Simulation summary

transition-state theory on rev-vdW-DF2//r2SCAN+rVV10 gives tris(acetylacetonato)ruthenium adsorbed on amorphous HfO2 with 6.7 OH per nm² (2.39 nm² cell, gas at 10 Pa) (remark: not checked against measurements; one patch of a glass that a learned potential made) a log10 of the equilibrium fractional coverage by the intact molecule, ignoring reactions (250 °C) of -6.3.